Computed values

r2SCAN ΔSCF on r2SCAN+rVV10 geometries predicts that a surface Al atom (bonded to 6 Ni and 4 Al, and to N of the adsorbate; 0.1 Å above the adsorbate-free surface's top heavy atom; one of 2 alike) beside intact adsorbed NH on NiAl(110) (clean surface) (coverage 1.08 per nm²) (remark: its lab check passed, but had no case like this) has a ΔBE(Al 2p3/2) vs. the substrate peak of 0.17 eV, an Al 2p3/2 core-level shift excluding final-state screening, relative to the same line of the substrate of 0.21 eV and a final-state contribution to the Al 2p3/2 core-level shift relative to the substrate peak of -0.04 eV.